Calculated properties

- Pt in Fm-3m, O–vacancy complex, vacancies in thermal equilibrium, H2O and H2 partial pressures of 1 bar each, neglecting compound formation: PBEsol on rescaled r2SCAN geometries (remark: not checked against measurements; run without spin, though r2SCAN would give the crystal moments) common logarithm of the equilibrium O-to-host atom ratio in solid solution at 100 °C -52.3, common logarithm of the equilibrium O-to-host atom ratio in solid solution at 400 °C -29.6, common logarithm of the equilibrium O-to-host atom ratio in solid solution at 800 °C -18.8
- titanium silicide TiSi2 in Cmcm, O_i, 1 bar O2 atmosphere, in the absence of compound formation: r2SCAN+rVV10 on rescaled r2SCAN geometries (remark: not checked against measurements; beyond the dilute limit, so only a formal value) common logarithm of the equilibrium O-to-host atom ratio in solid solution at 100 °C 4.9, common logarithm of the equilibrium O-to-host atom ratio in solid solution at 400 °C 0.5, common logarithm of the equilibrium O-to-host atom ratio in solid solution at 800 °C -1.5
- Co in Fm-3m, O trapped at a vacancy, ferromagnetic, vacancies in equilibrium, under 1 bar of O2, if no compound forms: RPBE (remark: not checked against measurements) common logarithm of the equilibrium O-to-host atom ratio in solid solution at 100 °C -15.7, common logarithm of the equilibrium O-to-host atom ratio in solid solution at 400 °C -10.4, common logarithm of the equilibrium O-to-host atom ratio in solid solution at 800 °C -7.8
- V in Im-3m, interstitial O, under 1 bar each of H2O and H2, if no compound forms: r2SCAN (remark: this method missed its lab check on heats of solution; run without spin, though r2SCAN would give the crystal moments; beyond the dilute limit, so only a formal value) common logarithm of the equilibrium O-to-host atom ratio in solid solution at 100 °C 31.8, common logarithm of the equilibrium O-to-host atom ratio in solid solution at 400 °C 16.8, common logarithm of the equilibrium O-to-host atom ratio in solid solution at 800 °C 10.1
- Ti2N in P42/mnm, interstitial O, under 1 bar each of H2O and H2, if no compound forms: r2SCAN+rVV10 on rescaled r2SCAN geometries (remark: not checked against measurements; beyond the dilute limit, so only a formal value) common logarithm of the equilibrium O-to-host atom ratio in solid solution at 100 °C 27.0, common logarithm of the equilibrium O-to-host atom ratio in solid solution at 400 °C 14.0, common logarithm of the equilibrium O-to-host atom ratio in solid solution at 800 °C 8.1
- tantalum nitride TaN in P-6m2, O_i, 1 bar O2 atmosphere, in the absence of compound formation: RPBE on rescaled r2SCAN geometries (remark: not checked against measurements) common logarithm of the equilibrium O-to-host atom ratio in solid solution at 100 °C -14.1, common logarithm of the equilibrium O-to-host atom ratio in solid solution at 400 °C -10.2, common logarithm of the equilibrium O-to-host atom ratio in solid solution at 800 °C -8.4